- orthorhombic PaWBeB [P212121]: PBEsol lowest plasma frequency of any direction 1.81 eV, highest plasma frequency of any direction 1.93 eV, root-mean-square Fermi velocity 1.57 10⁵ m/s, resistivity times mean free path 24.4 10⁻¹⁶ Ω m², resistivity times mean free path, along the best axis 23.7 10⁻¹⁶ Ω m², resistivity times mean free path, along the worst axis 25.6 10⁻¹⁶ Ω m²